compound  symmetry  case  method  remark  net spin magnetic moment per cell [μB]  largest atomic spin magnetic moment [μB]
rhombohedral bismuth ferrite  R3c, No. 161  Mn_Fe, 1 in 6  GGA-PBE  -  0.996  3.716
w-boron nitride  -  neutral H_i, 36-atom cell  WC  -  1  0.151
α-manganese(III) oxide  Ia-3, No. 206  neutral V_Mn (site 1 of 2), 40-atom cell  GGA-PBEsol  -  57  3.114
HfZrS2Se2  P3m1  As substituting for S (next to 3 Zr), 1 in 8  HSE  doubtful  0.000  0.000